Simulation summary

wurtzite-type GaN with scandium substituted on 29.2% of the cation sites, relaxed lattice parameters and positions (zero stress), one Ga34Sc14N48 SQS, no configurational averaging
functional: HSE06
remark: not checked against measurements
longitudinal sound speed along c at open circuit: 7.35 km/s

wurtzite-type Al0.75Sc0.25N with gallium substituted on 8.33% of the cation sites, (0001) thin film under -1% biaxial strain, one quasirandom Al32Sc12Ga4N48 supercell
functional: PBEsol
remark: not checked against measurements
longitudinal sound speed along c at open circuit: 8.97 km/s

Al0.75Sc0.25N (wurtzite, compensated vacancies, cation sites 4.17% vacant, N sites 4.17% vacant), relaxed lattice parameters and positions (zero stress), one Al34Sc12N46 SQS, no configurational averaging
functional: r2SCAN
longitudinal sound speed along c at open circuit: 8.52 km/s

wurtzite-type GaN with gadolinium substituted on 33.3% of the cation sites, relaxed lattice parameters and positions (zero stress), one Ga32Gd16N48 SQS, no configurational averaging
functional: r2SCAN
remark: not checked against measurements
longitudinal sound speed along c at open circuit: 5.88 km/s

wurtzite-type GaN with lanthanum substituted on 8.33% of the cation sites, (0001) thin film under +3% biaxial strain, one quasirandom Ga44La4N48 supercell
functional: r²SCAN+rVV10
remark: not checked against measurements
longitudinal sound speed along c at open circuit: 7.24 km/s

wurtzite-type GaN with zinc substituted on 6.25% and tungsten on 2.08% of the cation sites, relaxed lattice parameters and positions (zero stress), one Ga44Zn3WN48 SQS, no configurational averaging
functional: LDA
remark: not checked against measurements
longitudinal sound speed along c at open circuit: 7.77 km/s

wurtzite Al0.75Sc0.25N with Zn on 8.33% of the cation sites and Si on 8.33% of the cation sites, stress-free, one quasi-random Al28Sc12Si4Zn4N48 cell
functional: PBEsol
longitudinal sound speed along c at open circuit: 8.73 km/s

wurtzite AlN with Gd on 41.7% of the cation sites, stress-free, one quasi-random Al28Gd20N48 cell
functional: PBEsol
longitudinal sound speed along c at open circuit: 6.16 km/s